- wurtzite AlN [No. 186], Ca-on-Al substitution (CaAl), charge 0, spin 1/2, about Cs symmetry, nucleus: Al with 4 N at 1.88 to 1.90 Å, 3.28 Å from the atom with the most spin, mean of 2 alike: HSE06 (remark: the isotropic part lacks core polarization) smallest-magnitude principal value of the ²⁷Al hyperfine tensor -0.14 MHz, ²⁷Al principal hyperfine constant Aii (middle in magnitude) -0.22 MHz, ²⁷Al principal hyperfine constant Aii (largest in magnitude) 1.34 MHz